rev-vdW-DF2 run on dissociation of adsorbed CH₂ into adsorbed CH and H on Ru(101̄5) finished: TS C···H distance (bond cleavage) = 1.52 Å, ν_imag of the transition state (magnitude, slab frozen) = 758 cm-1, net Bader charge of the adsorbate at the transition state = -0.52 e, zero-point energy correction to the forward activation energy = -0.08 eV